| Formula | Space group | Case | Method | Calculated E_gap [eV] | measured |
|---|---|---|---|---|---|
| PtZrSi | Pnma, orthorhombic | - | DFT-LDA | 0.00 | - |
| RuKO3 | P21/c, monoclinic | - | DFT (r2SCAN) | 0.88 | - |
| B1 YSe | - | +1.6% strain along the [001] axis, no transverse cell relaxation | hybrid DFT (HSE06) | 0.00 | unstrained YSe (Fm-3m): band gap = 0 eV (a metal, no gap) |
| YGeTaO6 | P312 | - | DFT (r2SCAN) | 3.94 | - |